Simulation summary

| crystal | space group | system | method | remark | result | observed |
|---|---|---|---|---|---|---|
| MgV2O5 | Cmcm | - | DFT-HSE06 | doubtful | calculated widest DOS gap near the Fermi level E_F 3.495 eV | - |
| manganese selenide | Amm2, orthorhombic | As_Se defect (5-fold site), 1 out of 12 | DFT-HSE06 | - | calculated widest DOS gap near the Fermi level E_F 1.296 eV; calculated ε(lowest unoccupied) − ε(highest occupied) 0.827 eV; total spin magnetic moment of the cell 1 Bohr magnetons; largest atomic spin magnetic moment 4.543 Bohr magnetons | undoped MnSe (NaCl type, Fm-3m): band gap = 2.5 eV |
| HfSnO4 | I-4m2, tetragonal | In_Hf defect, 1 out of 5 | DFT-r2SCAN | - | calculated widest DOS gap near the Fermi level E_F 3.509 eV; calculated ε(lowest unoccupied) − ε(highest occupied) 0.000 eV | - |
| Mg3VO4 | Cmmm, orthorhombic | - | PBEsol+U | - | calculated widest DOS gap near the Fermi level E_F 1.767 eV; calculated ε(lowest unoccupied) − ε(highest occupied) 1.767 eV | - |
| rhombohedral BiAlO3 | R3c, rhombohedral | Ta_Bi defect, 1 out of 8 | DSH | - | calculated widest DOS gap near the Fermi level E_F 3.248 eV; total spin magnetic moment of the cell 2 Bohr magnetons; largest atomic spin magnetic moment 1.404 Bohr magnetons | - |
| lanthanum yttrium oxide | P-6m2, hexagonal | - | HISS | - | calculated widest DOS gap near the Fermi level E_F 3.842 eV; calculated ε(lowest unoccupied) − ε(highest occupied) 3.842 eV | - |
| K3Cd3OCl8 | P1, triclinic | pair arrangement: intermediate | DFT-HSE06 | doubtful | calculated widest DOS gap near the Fermi level E_F 2.705 eV | - |
| HgZn5S3Te3 | P3m1 | neutral Te interstitial, 36-atom cell | DFT-HSE06 | - | calculated widest DOS gap near the Fermi level E_F 1.151 eV; calculated ε(lowest unoccupied) − ε(highest occupied) 1.151 eV | - |
| orpiment (As2S3) | P21/c | Sb substituting for As (site 2 of 2), 1 in 16 | DD-PBE0 | - | calculated widest DOS gap near the Fermi level E_F 2.657 eV; calculated ε(lowest unoccupied) − ε(highest occupied) 2.657 eV | undoped As2S3 (monoclinic, P21/c): band gap = 2.5 eV |
| Hf2ZrSn2Se10 | P-3m1 | neutral Se-on-Sn antisite, 45-atom cell | r2SCAN+rVV10 | - | calculated widest DOS gap near the Fermi level E_F 0.763 eV; calculated ε(lowest unoccupied) − ε(highest occupied) 0.763 eV | - |
| orthorhombic barium disilicide | - | Tl_Si defect (site 3 of 3), 1 out of 16 | DFT-PBEsol | doubtful | calculated widest DOS gap near the Fermi level E_F 0.331 eV | undoped BaSi2 (orthorhombic, BaSi2 type, Pnma): band gap = 1.3 eV (300 K, indirect; one of two listed values) |
| Sc4N2Se3 | C2/m, monoclinic | - | DFT (LDA) | - | calculated widest DOS gap near the Fermi level E_F 1.223 eV; calculated ε(lowest unoccupied) − ε(highest occupied) 1.223 eV | - |